Cs2BaCl4 (I4/mmm) by PBEsol -> ΔH<sub>f</sub> -2.22 eV atom⁻¹
Ti2MoSn (Ama2) by PBEsol -> ΔH<sub>f</sub> -0.30 eV atom⁻¹
YInCu (I4mm) by r2SCAN -> ΔH<sub>f</sub> -0.28 eV atom⁻¹
orthorhombic CuMo<sub>3</sub> (Immm) by HSE06 -> ΔH<sub>f</sub> 0.34 eV atom⁻¹
trigonal ZnIr<sub>2</sub>Mg<sub>3</sub>Si<sub>2</sub> (P3m1) by rVV10 -> ΔH<sub>f</sub> -0.50 eV atom⁻¹
SnPt3O8 (C2/m) by r2SCAN -> ΔH<sub>f</sub> -0.93 eV atom⁻¹
tetragonal GaIn<sub>2</sub>Sb<sub>3</sub> (I-4m2) by HSE06 (remark: doubtful: it includes the strain energy of another functional's geometry) -> ΔH<sub>f</sub> -0.22 eV atom⁻¹
trigonal SnWTa<sub>2</sub>Se<sub>8</sub> (P3m1) by r2SCAN+rVV10 -> ΔH<sub>f</sub> -0.60 eV atom⁻¹